1. amorphous In-Ga oxide (In:Ga = 1:2), O atom (neighbours Ga at 1.84 Å (which has 4 O), In at 2.03 Å (4 O), In at 2.23 Å (4 O); 3.54 Å from the defect) at an O vacancy (charge 0; the missing O was bonded to 1 In and 2 Ga; nearest metals In at 1.6 Å, Ga at 1.7 Å, Ga at 2.4 Å, Ga at 3.2 Å and Ga at 3.7 Å): r2SCAN ΔSCF (remark: not checked against measurements; a learned potential made the glass) O 1s chemical shift in binding energy, referenced to the average of all O sites in the defect-free film -0.06 eV
2. cluster of 2 Ti atoms on a MoSe2 monolayer, lowest form found, unreacted with the surface: r2SCAN+rVV10 (remark: this method missed its lab check) energy gain per atom on clustering of isolated adatoms (positive if clustering is favorable) 0.40 eV, dissociation energy for loss of one atom as an isolated adatom 0.80 eV, energy per atom relative to the bulk metal 2.51 eV, binding energy per atom relative to free atoms (positive = bound) 2.37 eV
3. adsorbate-free Ru(0001) surface, ordered monolayer of the thiol C6HF5S (R-SH → RS* + ½ H2, R = pentafluorophenyl), 3.17 molecules per nm², 2 per cell: rev-vdW-DF2 (remark: not checked against measurements) bare-surface work function Φ0 5.35 eV
4. clean (-111) face of ZrO2 in the monoclinic phase, N atom (bonded to 2 C and Zr; one of 2 alike) of intact adsorbed Zr(NMe2)4, coverage 0.75 per nm²: PBEsol ΔSCF on r2SCAN+rVV10 geometries (remark: not checked against measurements; at best metastable, as a reacted form is lower) ΔBE(N 1s) relative to N bound to 2 C and Zr in Zr(NMe2)4(g) -0.50 eV